{"formula": "O₂ as a molecular interstitial in an amorphous InGaZnO₄ model obtained by cooling at 270 K ps⁻¹", "case": "void-edge site that at charge 0 holds triplet O₂ bound end-on to In, O–In = 2.57 Å, distal O not bonded to a metal, Fermi energy at the conduction band bottom, O₂ gas as reference", "xc": "DFT (r2SCAN)", "remark": "a learned potential made the glass; not checked against measurements, and a related check on crystals missed; without dispersion; one site in one model", "energy of formation for charge state 0 [eV]": 0.12, "energy of formation for charge state -1 [eV]": -0.42, "energy of formation for charge state -2 [eV]": -0.59}
{"formula": "Ir(211) with adsorbed CCHCHCO", "xc": "r2SCAN+rVV10//rev-vdW-DF2", "remark": "the same calculation in rev-vdW-DF2 missed its lab check", "reaction energy to form it from the gases CH₄, H₂O and H₂ [eV]": 4.10}
{"formula": "HCOO adsorbed on Mo(321)", "xc": "RPBE//rev-vdW-DF2", "remark": "the same calculation in rev-vdW-DF2 missed its lab check", "reaction energy to form it from the gases H₂O, CH₄ and H₂ [eV]": 0.28}
{"formula": "Ru(101̄1) with adsorbed CH₃NC(CH₃)NCH", "xc": "r2SCAN+rVV10//rev-vdW-DF2", "remark": "the same calculation in rev-vdW-DF2 missed its lab check", "reaction energy to form it from the gases CH₄, NH₃ and H₂ [eV]": 2.93}
{"formula": "CCHCHCCHCC adsorbed on Rh(211)", "xc": "RPBE//rev-vdW-DF2", "remark": "the same calculation in rev-vdW-DF2 missed its lab check", "formation energy relative to CH₄(g) and H₂(g) [eV]": 9.82}